Within PBEsol ΔSCF on r2SCAN+rVV10 geometries, an O atom (in Cl4HOSi2; bonded to H and Si; donating an H bond to O) of the adsorbed product of the step O-Si(SiCl3)Cl2* + H2O → O-Si(SiCl3)Cl(OH)* + HCl (earlier: Si2Cl6 binds at O-H and loses Cl as HCl; SiCl3 = trichlorosilyl) on amorphous SiO₂ bearing 4.1 OH groups per square nanometer (adsorbed at a surface density of 0.69 × 10¹⁴ per cm²) (remark: its lab check passed, but had no case like this; one small patch, and a learned potential made the glass; the surface is metastable, as it has a lower form; the product may have lower forms) is found to have an O 1s binding energy (referenced to the vacuum level of the adsorbate-free surface, calibrated to one measured line) of 538.05 eV and an O 1s core-level shift with respect to the substrate line of -0.11 eV.